DFT results

| Crystal | System | Theory | Remark | Result |
|---|---|---|---|---|
| trisilylamine adsorbed on amorphous Al2O3 with 7.2 F per nm² | coverage 0.90 per nm², intact | HSE06-D3//r2SCAN+rVV10 | not checked against measurements; one small patch, and a learned potential made the glass; the surface is metastable, as it has a lower form | adsorption energy E_ads (negative = exothermic) -1.39 eV |
| RuCp2 adsorbed on bare AlN(10-10) | intact molecule, surface coverage 1.08 nm^-2 | rev-vdW-DF2//r2SCAN+rVV10 | not checked against measurements; partly dissociated, with a bond stretched by over 18% | adsorption energy E_ads (negative = exothermic) -1.17 eV |
| cyclo[CH2CH2CH2CH2CH2CH2] adsorbed on Si-terminated tetragonal WSi2(112) | - | r2SCAN+rVV10//rev-vdW-DF2 | the same calculation in rev-vdW-DF2 missed its lab check | E_ads (negative if bound) -0.47 eV; E_f (vs. CH₄(g), H₂(g)) 3.87 eV |
| AsH₃ on the Si₀.₅Ge₀.₅(100) surface bearing OH on Si and H on Ge of every dimer in the alternate-side configuration | intact molecule, surface coverage 0.82 nm^-2 | HSE06-D3//r2SCAN+rVV10 | not checked against measurements; one random arrangement of the alloy | adsorption energy E_ads (negative = exothermic) -0.36 eV |
| B₂H₆ adsorbed on the clean m-ZrO₂(-111) surface | intact molecule, surface coverage 0.75 nm^-2 | RPBE-D3//r2SCAN+rVV10 | not checked against measurements; at best metastable, as a reacted form is lower in r2SCAN+rVV10 | adsorption energy E_ads (negative = exothermic) -0.50 eV |
| Mo(NtBu)2(NMe2)2 adsorbed on β-Si3N4(0001) with 6.0 NH2 and 6.0 NH per nm² | intact molecule, surface coverage 0.67 nm^-2 | HSE06-D3//r2SCAN+rVV10 | not checked against measurements | adsorption energy E_ads (negative = exothermic) -0.89 eV |
| N₂H₄ on the fully Si–CH₃ terminated Si(111) surface | intact molecule, surface coverage 0.87 nm^-2 | r2SCAN+rVV10 | not checked against measurements | adsorption energy E_ads (negative = exothermic) -0.22 eV |
| Ti(OiPr)4 adsorbed on TiN(111), with a full layer of O in the places of the next N | intact molecule, surface coverage 0.68 nm^-2 | rev-vdW-DF2 | not checked against measurements; an idealized termination; a bond of the surface opens | adsorption energy E_ads (negative = exothermic) -1.82 eV |
| HBr adsorbed on the bare (111) facet of Al | intact molecule, surface coverage 0.91 nm^-2 | rev-vdW-DF2 | the same calculation in r2SCAN+rVV10 missed its lab check; at best metastable, as a reacted form is lower in r2SCAN+rVV10 | adsorption energy E_ads (negative = exothermic) -0.24 eV |
| CH₃C(CH₂)OH on Co/Si-terminated CoSi₂(110) | - | optB88-vdW//rev-vdW-DF2 | the same calculation in rev-vdW-DF2 missed its lab check | E_ads (negative if bound) -1.38 eV; ΔE_f (vs. CH₄(g), H₂O(g), H₂(g)) 1.94 eV |
| Si₂H₆ adsorbate on the (101) surface of α-cristobalite SiO₂ with a single silanol coverage of 4.9 per nm² | intact molecule, surface coverage 0.61 nm^-2 | HSE06-D3//r2SCAN+rVV10 | the same calculation in r2SCAN+rVV10 missed its lab check | adsorption energy E_ads (negative = exothermic) -0.43 eV |
| Al(CH₃)I₂ adsorbed on θ-CuAl₂(001) with Al termination | - | optB88-vdW//rev-vdW-DF2 | the same calculation in rev-vdW-DF2 missed its lab check | E_ads (negative if bound) -2.03 eV; ΔE_form (ref. Al(s), CH₄(g), HI(g), H₂(g)) -3.55 eV |